Calculated properties

Task: estimate the LDA result for the Cd_Mg defect in tetragonal ordered Mg0.5Zn0.5Ag3 (P4/mmm) (on 1 of 4 sublattice sites).
Answer: near-Fermi-level density of states (DOS, window half-width ≈ 0.4 eV) 0.278 states/eV per atom

Task: estimate the rev-vdW-DF2+U result for the (010) surface of Sc2TiSiO7 (Cm) (13.1 Å film) (remark: doubtful: it includes the strain energy of another functional's geometry).
Answer: E_surf 1.39 J/m²